Computed values

At the Meep, on r²SCAN with the gap of HSE06 level, In2Sc4O9 (space group P-3c1, No. 165) shows an efficiency of a flat lens's zone at 532 nm of 27.9 %.

At the Meep, on r²SCAN+rVV10 with the gap of HSE06 level, TeO3 (space group R-3c, No. 167) shows an efficiency of a flat lens's zone at 532 nm of 34.7 %.

According to Meep, on r²SCAN with the gap of HSE06, CaNb2O6 (space group Pbcn) has an efficiency of a flat lens's zone at 532 nm of 34.8 %.

According to an index that was given by hand, Cu2MoO5 (space group C2/m) (gap: HSE06, wavelength: 532, pitch: 239, height: 266) (remark: with an index that was given by hand) has an efficiency of a flat lens's zone at 532 nm of 37.7 %, a film's refractive index n at 532 nm of 2.20 and a film's extinction coefficient k at 532 nm of 0.00.

At the an index that was given by hand level, In2HgS4 (space group Fd-3m, No. 227) (gap: HSE06, wavelength: 532, pitch: 239, height: 266) (remark: with an index that was given by hand) shows an efficiency of a flat lens's zone at 532 nm of 39.8 %, a film's refractive index n at 532 nm of 2.98 and a film's extinction coefficient k at 532 nm of 0.12.